First-principles data

Compound	Symmetry	Theory	Result
C11H15N3OS	P-1, no. 2	r²SCAN+rVV10	magnitude of the S quadrupole coupling constant 33.6 MHz; highest NQR transition frequency for S 19.2 MHz
Cu3Ge4Sr2Zn	P-4m2, no. 115	DFT (r2SCAN)	magnitude of the Zn quadrupole coupling constant 4.09 MHz; highest NQR transition frequency for Zn 1.23 MHz
Au2Ba3Ga6La	P6/mmm, no. 191	DFT (r2SCAN)	magnitude of the La quadrupole coupling constant 17.8 MHz; highest NQR transition frequency for La 3.81 MHz; Ga-site V_zz 1.72 ×10²¹ V/m²; EFG asymmetry (Ga) 0.01; magnitude of the Ga quadrupole coupling constant 7.12 MHz; highest NQR transition frequency for Ga 3.56 MHz
MoCoP2	P63/mmc	DFT (r2SCAN)	magnitude of the Co quadrupole coupling constant 2.11 MHz; highest NQR transition frequency for Co 0.452 MHz; P-site V_zz 1.27 ×10²¹ V/m²; EFG asymmetry (P) 0.00
Ba2F11Mn2Rb	I4/mmm, no. 139	r²SCAN+U	magnitude of the Ba quadrupole coupling constant 13.3 MHz; highest NQR transition frequency for Ba 6.64 MHz; Mn-site V_zz -9.10 ×10²¹ V/m²; EFG asymmetry (Mn) 0.00; magnitude of the Mn quadrupole coupling constant 72.6 MHz; highest NQR transition frequency for Mn 21.8 MHz
ORbS2U	P21/m, no. 11	r²SCAN+rVV10	magnitude of the O quadrupole coupling constant 0.568 MHz; highest NQR transition frequency for O 0.167 MHz
As2SbY3	P-3m1, no. 164	r²SCAN+rVV10	magnitude of the As quadrupole coupling constant 4.63 MHz; highest NQR transition frequency for As 2.32 MHz
Ba2MgAu4In3	P-4m2	DFT (r2SCAN)	magnitude of the Mg quadrupole coupling constant 7.34 MHz; highest NQR transition frequency for Mg 2.20 MHz
Ag2CaMg4	P42/mnm, no. 136	DFT (r2SCAN)	magnitude of the Mg quadrupole coupling constant 4.76 MHz; highest NQR transition frequency for Mg 1.41 MHz; Ag-site V_zz 6.54 ×10²¹ V/m²; EFG asymmetry (Ag) 0.18
BrCs2HO	P21/m, no. 11	r²SCAN+rVV10	magnitude of the H quadrupole coupling constant 0.317 MHz; highest NQR transition frequency for H 0.238 MHz; Br-site V_zz -1.00 ×10²¹ V/m²; EFG asymmetry (Br) 0.32; magnitude of the Br quadrupole coupling constant 7.46 MHz; highest NQR transition frequency for Br 3.79 MHz
NiPdSn2Sr	I-4m2, no. 119	DFT (r2SCAN)	magnitude of the Ni quadrupole coupling constant 1.69 MHz; highest NQR transition frequency for Ni 0.847 MHz; Pd-site V_zz 2.12 ×10²¹ V/m²; EFG asymmetry (Pd) 0.00; magnitude of the Pd quadrupole coupling constant 33.8 MHz; highest NQR transition frequency for Pd 10.1 MHz
Br6K2NpRb	P21/c, no. 14	r²SCAN+U	magnitude of the K quadrupole coupling constant 1.60 MHz; highest NQR transition frequency for K 0.888 MHz
CuMg14AlO16	P4/mmm	DFT (r2SCAN)	magnitude of the Al quadrupole coupling constant 10.8 MHz; highest NQR transition frequency for Al 3.23 MHz
Br6LiNaSn2	R3, no. 146	r²SCAN+rVV10	magnitude of the Li quadrupole coupling constant 0.020 MHz; highest NQR transition frequency for Li 0.010 MHz
AlCu2LaPd4	R-3m, no. 166	DFT (r2SCAN)	magnitude of the Cu quadrupole coupling constant 12.4 MHz; highest NQR transition frequency for Cu 6.18 MHz; Al-site V_zz -0.30 ×10²¹ V/m²; EFG asymmetry (Al) 0.00; magnitude of the Al quadrupole coupling constant 1.07 MHz; highest NQR transition frequency for Al 0.322 MHz
CuPdRhSc	Pmmm, no. 47	DFT (r2SCAN)	magnitude of the Cu quadrupole coupling constant 15.7 MHz; highest NQR transition frequency for Cu 8.12 MHz